formula	case	functional	interatomic distance r(Si-Ge) for the bond to the departing group [Å]
the intermediate in the aqueous oxidation of the Si-Ge bond of SiH(GeH3)(OH)-GeH3 (a cluster model of SiGe) by peracetic acid with HF	3 further explicit waters, etchant at 1 mol/L, its parts already together, multistep oxidation; at this point: adduct	B3LYP-D4/C-PCM	2.423